When MgCu<sub>4</sub>P<sub>2</sub> (magnesium copper phosphide) in P4<sub>2</sub>/mnm ((001) in-plane biaxial strain of -1.6%) is calculated with GGA-PBEsol (remark: without LO-TO splitting), the highest-frequency Γ mode without LO–TO splitting is 379 cm^-1.
When intermetallic MgZnSn in P6<sub>3</sub>/mmc is calculated with GGA-PBEsol (remark: without LO-TO splitting), the highest-frequency Γ mode without LO–TO splitting is 280 cm^-1.
We ran GGA-PBEsol on Mg<sub>2</sub>PbSiPAs<sub>3</sub> in P1 (remark: without LO-TO splitting) and found that its highest-frequency Γ mode without LO–TO splitting is 439 cm^-1.
When intermetallic Cu<sub>2</sub>AuIn in P4/mmm is calculated with HSE06 hybrid DFT (remark: without LO-TO splitting), the highest-frequency Γ mode without LO–TO splitting is 179 cm^-1.
We ran HSE06 hybrid DFT on Ba<sub>2</sub>LaNbO<sub>6</sub> (barium lanthanum niobium oxide) in C2/m (uniaxial strain ε = -1% along [100]) (remark: without LO-TO splitting) and found that its highest-frequency Γ mode without LO–TO splitting is 780 cm^-1.
We ran optB88-vdW on BaCa2SeO6 in R-3 (+2% biaxial strain in the (0001) plane) (remark: without LO-TO splitting) and found that its highest-frequency Γ mode without LO–TO splitting is 575 cm^-1.
We ran GGA-PBEsol on ordered Sc<sub>0.25</sub>In<sub>0.25</sub>Al<sub>0.5</sub>N in R-3m (remark: without LO-TO splitting) and found that its highest-frequency Γ mode without LO–TO splitting is 719 cm^-1.
When CoCu8 in I4/mmm is calculated with r2SCAN meta-GGA (remark: without LO-TO splitting), the highest-frequency Γ mode without LO–TO splitting is 241 cm^-1.